According to r²SCAN with HSE06 band edges, Mg on Si's site in 4H-SiC (P63mc) (on the 2a site with 4 C neighbours at a mean 1.88 Å) (remark: a lower state may be missing; a further charge may be stable) has a highest stable charge of 0.00 e and a lowest stable charge of -2 e.